Cu2FeGeTe4 (I-42m); r2SCAN+rVV10; hole eff. mass (ab plane) 0.64 m_0; m_h* (∥ c) 0.53 m_0
Cs2Np2ZrSe6 (C2/m); r2SCAN+rVV10; hole eff. mass (b direction) 0.40 m_0; a-axis hole effective mass 0.52 m_0; effective mass of holes along c* 32 m_0
RbLaSiTe4 (P21/m); r2SCAN+rVV10; hole eff. mass (b direction) 0.21 m_0; effective mass of holes at 5° to the a-axis 1.9 m_0; effective mass of holes at 5° to the ab-plane normal 3.1 m_0
Rb2KTlCl6 (P21/c); r2SCAN+rVV10; hole eff. mass (b direction) 8.6 m_0; effective mass of holes at 13° to the a-axis 9.9 m_0; effective mass of holes at 13° to the ab-plane normal 17 m_0